{"compound": "non-crystalline InGaZnO4", "system": "Ga atom (bonded to 4 O; 2.97 Å from the defect) at interstitial H (charge -1; as H on metal; nearest metals Zn at 1.7 Å, Zn at 1.8 Å, Ga at 3.0 Å, Ga at 3.0 Å and Zn at 3.2 Å)", "method": "LAK on r²SCAN geometries", "remark": "such values missed their lab check; a learned potential made the glass; usually not the lowest form at this charge", "quadrupole coupling C_Q of ⁷¹Ga [MHz]": 14.0}
{"compound": "amorphous In-Ga oxide (In:Ga = 1:5)", "system": "Ga atom (bonded to 4 O; 2.75 Å from the defect) at an O vacancy (charge +2; the missing O was bonded to 4 Ga; nearest metals Ga at 2.2 Å, Ga at 2.2 Å, Ga at 2.5 Å, Ga at 2.7 Å and Ga at 3.5 Å)", "method": "HSE06 on r²SCAN geometries", "remark": "such values missed their lab check; a learned potential made the glass", "quadrupole coupling C_Q of ⁷¹Ga [MHz]": 19.0}
{"compound": "amorphous Ga2O3", "system": "Ga atom (bonded to 4 O at 1.84 to 1.89 Å), defect-free, quenched sample 4", "method": "r²SCAN with semicore states", "remark": "such values missed their lab check; a learned potential made the glass", "quadrupole coupling C_Q of ⁷¹Ga [MHz]": -9.2}
{"compound": "In-Ga-Zn oxide (amorphous, 1:3:2 metal atomic ratio)", "system": "Ga atom (bonded to 5 O; 3.17 Å from the defect) at an O vacancy holding one H (charge -1; as H on metal; the missing O was bonded to 3 Ga; nearest metals Ga at 1.6 Å, Ga at 1.8 Å, Ga at 2.1 Å, Ga at 3.4 Å and Ga at 3.6 Å)", "method": "LAK on r²SCAN geometries", "remark": "such values missed their lab check; a learned potential made the glass; metals trap two of the electrons, and in HSE06 such forms are almost never as stable as charge +1", "quadrupole coupling C_Q of ⁷¹Ga [MHz]": -24.9}